compound, space group, theory, remark, "energy of mixing ΔE_mix (reference states: Mn3Ge and Mn3Si, both in space group Pm-3m) [meV/atom]"
Mn9SiGe2, "P-3m1, no. 164", DFT (LDA), doubtful: it includes the strain energy of another functional's geometry, 44.58